interstitial N near the interface of SiO2 on Si3N4, 1.2 Å into the amorphous SiO2 from interface 1, bonded to 1 N at charge +3, bonded to 3 Si at charge -3; TASK (remark: one site in one model; one charge is only metastable; its rebonding leaves an atom further out short of a bond; not converged with the cell's size; the same calculation in HSE06 missed its lab check); (+3/+2) charge transition level above the a-Si3N4 VBM: -1.27 eV